{"compound": "Ti substituting for Al at the Σ5 (310)[001] symmetric tilt grain boundary in L1_2-Al₃Sc", "system": "solute on the Al site 2.5 Å away from the interface plane, boundary area of 1.06 nm² per solute atom", "method": "r²SCAN", "remark": "not checked against measurements", "segregation energy from a substitutional site in bulk Al3Sc (negative if bound) [eV]": -0.69}
{"compound": "P substituting for Sc at the coincidence interface of Al3Sc(111) with two sheets of graphene", "system": "area per solute 0.87 nm², commensurate at 3:16 surface cells, twist angle of 30°, in-plane strains of 1.8% and 1.8% in the graphene", "method": "rev-vdW-DF2", "remark": "not checked against measurements; an idealized interface, with no sites tried inside the graphene; the solute relaxes over 1 Å off that site", "segregation energy from a substitutional site in bulk Al3Sc (negative if bound) (most stable site) [eV]": -1.56}
{"compound": "manganese substituted for scandium at the coincidence interface of Al₃Sc(111) and oxygen-terminated alpha-quartz SiO₂(0001)", "system": "solute at the most open of the Sc sites, 0.87 nm² of interface per solute, matching 3:4 surface unit cells, rotated 30°, SiO₂ at 1.7% and 1.7% strain", "method": "r²SCAN", "remark": "not checked against measurements; an idealized interface, with no sites tried inside the SiO2; the partner has distorted; a lower structure may exist", "segregation energy from a substitutional site in bulk Al3Sc (negative if bound) [eV]": -0.34}
{"compound": "Si substituting for Al at the coincidence interface of Al3Sc(111) with Ti-terminated TiN(111)", "system": "one solute atom per 0.87 nm², matched at 1:4 surface cells, rotated by 0°, TiN strained by -3.4% and -3.4%", "method": "RPBE", "remark": "not checked against measurements; an idealized interface, with no sites tried inside the TiN", "segregation energy from a substitutional site in bulk Al3Sc (negative if bound) (most stable site) [eV]": -0.34}
{"compound": "S incorporated on an interfacial Al lattice site in a commensurate Al₃Sc(111)/Ru(0001) heterostructure", "system": "one solute per 0.87 nm² of interface, lattice-matched at 3:13 surface cells with a 16.1° twist, mismatch strain of 2.7% and 2.7% taken up by Ru", "method": "RPBE", "remark": "not checked against measurements; an idealized interface, with no sites tried inside the Ru; the two sides sheared, so it depends on the coverage", "segregation energy from a substitutional site in bulk Al3Sc (negative if bound) (most stable site) [eV]": -0.85}